First-principles data

H2O2 + Si(OH)3(OGeF3) reaction yielding GeF3(OOH) + Si(OH)4 in water, in pure water, 1 M undissociated molecules, continuum solvation only; r²SCAN-D4/SMD//B3LYP-D4 (remark: checked against only a few measurements); Gibbs free energy of reaction at 25 °C 21.3 kJ mol⁻¹
gas-phase dissociative electron attachment e⁻ + InCl2(NEtMe) → InCl(NEtMe)⁻ + Cl; CCSD(T)//ωB97X-D3(BJ) (remark: not checked against measurements); thermochemical threshold at 0 K 1.15 eV
AlSb in No. 216, cleavage on the (100) plane; r2SCAN meta-GGA (remark: this method missed its lab check; the clean faces are a reconstruction, which may need heat to form; may depend on the slab's thickness; leaves out plastic flow and lattice trapping); Griffith fracture toughness K_Ic (min. over crack front orientations) 0.38 MPa m^0.5; maximum Griffith mode-I fracture toughness over crack-front directions 0.387 MPa m^0.5
a-InGaZnO4 (cooling rate 270 K/ps), O vacancy holding one H (charge 0; as H on metal; the missing O was bonded to 2 In and 2 Zn; nearest metals Zn at 1.7 Å, Zn at 1.8 Å, Ga at 2.7 Å, In at 2.7 Å and Ga at 3.3 Å); HSE06 hybrid DFT (remark: not checked against measurements; a learned potential made the glass; it may ionize in a larger cell); energy relative to the average of the two neighboring charge states (positive if this form is never stable) 1.26 eV